* rhombohedral ordered In0.5Ga0.5P0.5Sb0.5(11-20) surface in No. 160, film thickness 8.6 Å: DFT (PBEsol) electron affinity 3.9 eV
* fcc Ag(001) surface, film thickness 12.0 Å: SCC-DFTB (tight binding) surface energy 1.2 J/m² [expt.: Ag (Fm-3m): mean surface energy 1.12 J/m² (solid at melting point)]
* monoclinic GeN4SiSn in No. 11, neutral vacancy on the Ge sublattice (V_{Ge}), 28-atom supercell, elemental reference states: DFT (LDA) defect formation energy 10.0 eV
* monoclinic GeSiSn(010) surface in No. 8, 4.2 Å film with H-terminated surfaces: DFT (PBE) electron affinity 3.2 eV